Calculated properties

PBE run on Hf₂NP(112̄0) slab in R3̄m, 5.1 Å film finished: density of states within about 0.2 eV of the Fermi level = 0.362 states/eV per atom
PBE run on zirconium titanate (ZrTiO₄) in P2/c, (001)-oriented surface, 10.2 Å film finished: ionization potential = 5.90 eV
PET-OMat-S (machine-learned potential) run on strontium calcium copper oxide SrCaCu₂O₄ in I4/mmm, V_Sr (q = 0), 32-atom cell, from the pure elements finished: formation energy = 6.89 eV
PBEsol run on rammelsbergite (nickel diarsenide), (010)-oriented surface, 11.5 Å film finished: work function = 4.88 eV
PBEsol run on In2CS in P3m1, (11-20) surface, 5.7 Å film finished: surface energy = 0.93 J/m²
PBE run on O3-NaO₂Ti, V_Ti (q = 0), 28-atom cell finished: mean outward shift of the defect site's first shell of neighbours = 0.192 Å, largest shift of a host atom = 0.216 Å
PBEsol run on chalcopyrite silver aluminium diselenide(110) slab, 10.4 Å film finished: surface energy = 0.38 J/m²
LAK run on vanadium tantalum niobium oxide V₂TaNbO₈ in Imm2 finished: largest spin moment on one atom = 1.779 μB